First-principles data

formula & system & functional & remark & result \\
\hline
a-In–Ga–Zn–O with cation ratio In:Ga:Zn = 10:1:1 & In atom (neighbours O at 2.04, 2.07, 2.11 and 2.14 Å; nearest metal Ga at 3.26 Å; 2.46 Å from the defect) at an O vacancy (charge +1; the missing O was bonded to 3 In and 1 Ga; nearest metals Ga at 1.9 Å, In at 2.3 Å, In at 2.5 Å, In at 2.8 Å and In at 3.5 Å) & DFT (r2SCAN) & a learned potential made the glass; this form is never the stable one in HSE06 & atomic s spin population ρ$_{s}$ in the PAW sphere 0.005 electrons; atomic p spin population (PAW sphere) 0.005 electrons; d spin density integrated over the atom's PAW sphere 0.005 electrons \\
a-InGaO (In:Ga = 3:1) & O atom (neighbours Ga at 2.06 Å (which has 4 O), In at 2.09 Å (4 O), In at 2.20 Å (6 O), In at 2.63 Å (6 O); 2.82 Å from the defect) at an O vacancy (charge +1; the missing O was bonded to 3 In and 1 Ga; nearest metals Ga at 1.7 Å, In at 1.9 Å, In at 2.4 Å, In at 3.2 Å and Ga at 3.4 Å) & DFT (r2SCAN) & a learned potential made the glass; it may ionize in a larger cell; this form is never the stable one in HSE06 & atomic s spin population ρ$_{s}$ in the PAW sphere 0.014 electrons; atomic p spin population (PAW sphere) 0.064 electrons \\
amorphous phase of InGaZnO$_{4}$ (270 K/ps quench) & Ga atom (neighbours O at 1.82, 1.83 and 1.86 Å; nearest metal Zn at 3.18 Å; 1.84 Å from the defect) at an O vacancy (charge +1; the missing O was bonded to 2 Ga and 1 Zn; nearest metals Ga at 1.8 Å, Ga at 2.0 Å, Zn at 2.5 Å, Zn at 3.1 Å and In at 3.3 Å) & LAK on r²SCAN geometries & a learned potential made the glass; this form is never the stable one in HSE06 & atomic s spin population ρ$_{s}$ in the PAW sphere 0.043 electrons; atomic p spin population (PAW sphere) 0.060 electrons; d spin density integrated over the atom's PAW sphere 0.007 electrons \\
amorphous In-Ga-Zn oxide (In:Ga:Zn = 3:1:1) & H atom (neighbours Zn at 1.73 Å (which has 3 O), In at 1.90 Å (5 O); nearest O at 2.74 and 2.83 Å) at an O vacancy holding one H (charge 0; as H on metal; the missing O was bonded to 3 In; nearest metals In at 1.9 Å, In at 2.1 Å, In at 2.5 Å, Zn at 2.6 Å and In at 3.6 Å) & HSE06 on r²SCAN geometries & a learned potential made the glass; this form is never the stable one in HSE06 & atomic s spin population ρ$_{s}$ in the PAW sphere 0.029 electrons \\